Calculated properties

Q: What does PET-MAD-S 1.6+D3(BJ) (machine-learned potential) give for the (11-20) surface plane of MgO2Zn (space group P3m1) (thickness t = 4.9 Å)?
A: The γ_surf is 1.6 J m-2.

Q: What does MEAM (force field) give for the (001) surface plane of CoCu5 (space group P2/m) (thickness t = 12.4 Å)?
A: The γ_surf is 1.2 J m-2.

Task: estimate the vdW-DF-cx result for the (110) surface of β-Y2Si2O7 (space group C2/m) (10.8 Å film) (remark: doubtful: it includes the strain energy of another functional's geometry).
Answer: γ_surf 1.3 J m-2

In the lab, O2Ti (rutile, P42/mnm) shows a mean surface energy of 2.2 J/m² (surface enthalpy).
Task: estimate the PET-OMat-S (machine-learned potential) result for the (001) surface plane of rutile (O2Ti) (thickness t = 4.4 Å).
Answer: γ_surf 1.8 J m-2

Q: What does DFT-PBE give for the (010) surface plane of Al2As3Ga (space group Imm2) (thickness t = 18.3 Å)?
A: The γ_surf is 0.7 J m-2.

Task: estimate the DFT-r2SCAN result for the (100) surface of RuNiAl3 (space group I4mm) (9.2 Å film).
Answer: γ_surf 2.5 J m-2

Q: What does r2SCAN+D3(BJ) give for the (0001) surface plane of Ga2Li3 (space group R-3m) (thickness t = 4.6 Å)?
A: The γ_surf is 0.9 J m-2.

Q: What does DFT-PBE give for the (001) surface plane of NiRuSi2 (space group P2_1) (thickness t = 13.7 Å) (remark: doubtful: it includes the strain energy of another functional's geometry)?
A: The γ_surf is 1.8 J m-2.

Q: What does DFT-PBEsol give for the (010) surface plane of Al3NPSb (space group Cm) (thickness t = 5.4 Å)?
A: The γ_surf is 0.8 J m-2.

Q: What does DFT (LDA) give for the (11-20) surface of TaNbC2 (space group P-6m2) (5.5 Å film)?
A: The γ_surf is 2.5 J m-2.

Q: What does MACE-MPA-0 (machine-learned potential) give for the (001) surface plane of O5Sn2Zn (space group Cmcm) (thickness t = 10.4 Å)?
A: The γ_surf is 1.4 J m-2.

Q: What does PET-OMat-S+D3(BJ) (machine-learned potential) give for the (100) surface of HfTiO4 (space group Pmma) (3.9 Å film)?
A: The γ_surf is 0.9 J m-2.

Task: estimate the SevenNet-0 (machine-learned potential) result for the (0001) surface of corundum-type In2O3 (space group R-3c) (7.3 Å film).
Answer: γ_surf 0.9 J m-2

Task: estimate the DFT-r2SCAN result for the (110) surface plane of B3 AlAs (thickness t = 14.1 Å) (remark: doubtful: it includes the strain energy of another functional's geometry).
Answer: γ_surf 0.9 J m-2

Q: What does DFT-PBEsol give for the (110) surface plane of GeMoSi (space group I4mm) (thickness t = 9.3 Å) (remark: doubtful: it includes the strain energy of another functional's geometry)?
A: The γ_surf is 2.2 J m-2.

Task: estimate the DFT-r2SCAN result for the (100) surface plane of AuKS (space group Cmcm) (thickness t = 6.3 Å).
Answer: γ_surf 0.2 J m-2

Task: estimate the PET-MAD-S 1.6 (machine-learned potential) result for the (311) surface plane of AuGe2 (space group Fm-3m) (thickness t = 7.5 Å).
Answer: γ_surf 0.7 J m-2

Q: What does DFT-PBEsol give for the (11-20) surface plane of CoO2Pd delafossite (thickness t = 4.3 Å) (remark: doubtful: it includes the strain energy of another functional's geometry)?
A: The γ_surf is 1.8 J m-2.

Task: estimate the DFT (LDA) result for the (110) surface plane of Cd2SSe (space group P4/mmm) (thickness t = 5.5 Å).
Answer: γ_surf 0.4 J m-2

Q: What does RPBE give for the (001) surface of CrB-type CaSi (space group Cmcm) (5.8 Å film) (remark: doubtful: it includes the strain energy of another functional's geometry)?
A: The γ_surf is 0.8 J m-2.

Task: estimate the DFT-PBEsol result for the (0001) surface plane of D019 SnTi3 (thickness t = 4.7 Å).
Answer: γ_surf 1.7 J m-2

Q: What does LAK give for the (001) surface of LiAlO2 (space group P41212) (9.4 Å film) (remark: doubtful: it includes the strain energy of another functional's geometry)?
A: The γ_surf is 1.9 J m-2.

Task: estimate the PW91 result for the (11-20) surface of In2NAs (space group R3m) (3.9 Å film).
Answer: γ_surf 0.3 J m-2

Task: estimate the DFT-r2SCAN result for the (111) surface plane of Na2Te (space group Fm-3m) (thickness t = 12.3 Å) (remark: doubtful: it includes the strain energy of another functional's geometry).
Answer: γ_surf 0.2 J m-2

Task: estimate the PET-MAD-S 1.6 (machine-learned potential) result for the (010) surface of Al3P2As (space group Imm2) (11.8 Å film).
Answer: γ_surf 1.0 J m-2

Task: estimate the DFT-PBE result for the (11-20) surface plane of Cd2ClP (space group P3m1) (thickness t = 8.6 Å).
Answer: γ_surf 0.2 J m-2

Q: What does DFT-PBEsol give for the (010) surface plane of CoFeLi2O4 (space group C2/m) (thickness t = 5.6 Å)?
A: The γ_surf is 1.6 J m-2.

Task: estimate the PET-MAD-S 1.6 (machine-learned potential) result for the (110) surface plane of AlSiY (space group Cmcm) (thickness t = 7.4 Å).
Answer: γ_surf 1.6 J m-2

Task: estimate the DFT-PBE result for the (100) surface plane of GeSi3Ti2 (space group C2) (thickness t = 4.2 Å).
Answer: γ_surf 1.5 J m-2

Q: What does SevenNet-l3i5 (machine-learned potential) give for the (11-20) surface plane of CHfNZr (space group R3m) (thickness t = 6.5 Å)?
A: The γ_surf is 2.6 J m-2.

Experiment gives Pd (fcc, Fm-3m) a mean surface energy of 2.1 J/m².
Q: What does RPBE give for the (111) surface plane of Pd (space group Fm-3m) (thickness t = 9.0 Å) (remark: doubtful: it includes the strain energy of another functional's geometry)?
A: The γ_surf is 1.1 J m-2.

Task: estimate the DFT-r2SCAN result for the (001) surface plane of LuNi4P2 (space group P4_2/mnm) (thickness t = 5.3 Å) (remark: doubtful: it includes the strain energy of another functional's geometry).
Answer: γ_surf 2.0 J m-2